DFT results

compound; symmetry; method; second-order elastic constant C33 [GPa]; second-order elastic constant C44 [GPa]; Poisson's ratio from the Hill-averaged bulk and shear moduli; longitudinal sound speed in the polycrystalline material [km s⁻¹]; isotropic aggregate VS [km s⁻¹]; ΘD (elastic) [K]
SrAgTeF; P4/nmm; r²SCAN; 61.23; 26.41; 0.305; 3.643; 1.930; 226.6